Calculated properties

Q: What does HSE06 (partly with r2SCAN force constants) + T-matrix and Boltzmann transport give for H_O in B4 ZnO (charge +1, no free-carrier scattering, 1e20 defects/cm³, averaged over directions) (remark: the same calculation in r2SCAN missed its lab check on dopants that give free carriers; the defect's scattering is probably a little low; rough, as an atom is too loosely held to be harmonic)?
A: The lattice thermal conductivity at 300 K with defect scattering from force-constant changes only is 28.8 W/mK.

Task: estimate the HSE06 result for tetragonal (P42/nmc) ZrO₂ doped with 12.5 at.% Ge (cation basis) (stress-free, one quasi-random Zr28Ge4O64 cell) (remark: the same calculation in r2SCAN+rVV10 missed its lab check; the tetragonal cell is distorted, and is tetragonal only on average).
Answer: mean static relative permittivity at constant strain 34.5, smallest principal component of the clamped static dielectric tensor 18.6, intermediate principal low-frequency dielectric constant at constant strain, ionic plus electronic 33.4 and largest eigenvalue of the static dielectric tensor at fixed strain 51.3

Q: What does r2SCAN+rVV10 give for a single F adatom on bare AlN(10-10)?
A: The shortest interatomic distance to Al at the top of the lowest hopping barrier is 1.92 angstrom, the perpendicular height at the transition state for the most favourable hop, referenced to the clean surface's highest atom is 1.35 angstrom, the Bader charge at the saddle point of the lowest-barrier hop is -0.92 e and the magnitude of the adatom's Hirshfeld magnetic moment (spin only) at the easiest hop's transition state is 0.00 μ_B.

Task: estimate the r2SCAN result for an O atom (bonded to 3 Ga; 3.35 Å from the defect) at an O vacancy (charge 0; the missing O was bonded to 2 Ga and 1 Zn; nearest metals Ga at 1.5 Å, Ga at 1.6 Å, Zn at 2.1 Å, Zn at 3.4 Å and Ga at 3.5 Å) in amorphous In-Ga-Zn oxide (In:Ga:Zn = 1:2:1) (remark: such values missed their lab check; a learned potential made the glass).
Answer: oxygen-17 quadrupolar coupling C_Q 5.72 MHz and quadrupolar asymmetry parameter η_Q 0.12

Q: What does r2SCAN+rVV10//rev-vdW-DF2 give for HCOOH(ads) → HCO(ads) + OH(ads) on Rh(111) (remark: the same calculation in rev-vdW-DF2 missed its lab check; the slab's lower magnetic state isn't used)?
A: The forward activation barrier from the adsorbed reactant is 0.45 eV and the transition-state energy referenced to the vapor-phase reactant is -0.48 eV.

Task: estimate the transition-state theory on r2SCAN+rVV10 result for a single Cu adatom on W(110) with Ta in a quarter of its top layer (remark: not checked against measurements; the added element's arrangement is assumed).
Answer: surface-diffusion hop rate per path, lowest-barrier direction, 25 °C 7700 s⁻¹, surface-diffusion hop rate per path, lowest-barrier direction, 100 °C 370000 s⁻¹, surface-diffusion hop rate per path, lowest-barrier direction, 250 °C 3.1e+07 s⁻¹ and surface-diffusion hop rate per path, lowest-barrier direction, 400 °C 3.5e+08 s⁻¹

Task: estimate the r2SCAN result for amorphous In-Ga-Zn-O (In:Ga:Zn = 4:2:3) (remark: a learned potential made the glass).
Answer: average CN of O 3.57

Task: estimate the r2SCAN+rVV10 result for Bi adatom on a free-standing 1H-MoS₂ monolayer with a nearest-neighbour S divacancy in the top layer (where it lands from below) (remark: this method missed its lab check).
Answer: z − z_mid, with z_mid the mid-plane of the sheet -4.08 angstrom

Task: estimate the PBE0-D3(BJ) result for gaseous [NiI2]2 (remark: a ground state's spin is unsure).
Answer: min. d(Ni-I) (central atom–ligand) 2.417 angstrom, maximum Ni-I distance between the central atom and its ligands 2.743 angstrom, intrinsic atomic orbital (IAO) charge of the central Ni atom 0.92 e, net atomic charge of the central nickel atom by Bader partitioning 0.77 e and intramolecular distance between the two central atoms 2.710 angstrom

Task: estimate the r2SCAN ΔSCF result for an O atom (neighbours Ga at 1.83 Å (which has 4 O), Ga at 1.83 Å (4 O), Zn at 2.05 Å (5 O)) in amorphous gallium-zinc oxide (1:1 Ga:Zn) (defect-free, quenched sample 1) (remark: not checked against measurements; a learned potential made the glass).
Answer: O 1s XPS binding energy shift vs. the mean over O atoms in the defect-free film 0.09 eV

Q: What does optB88-vdW//rev-vdW-DF2 give for the reaction Ti(N(CH3)2)2Cl* + AlH(CH3)2Cl* → TiH(N(CH3)2)2Cl* + Al(CH3)2Cl* on Al-terminated Al3Ti(110) (remark: this method puts whole depositions too far uphill; an adsorbate has partly split)?
A: The ΔE_rxn (species adsorbed separately) is -0.10 eV.

Q: What does B2GP-PLYP-D3(BJ)//ωB97X-D3(BJ) give for the Cl⁻ + SbH⁺ ion-pair channel of gas-phase SbHCl under electron impact (remark: not checked against measurements)?
A: The thermodynamic threshold (T = 0 K) is 8.17 eV.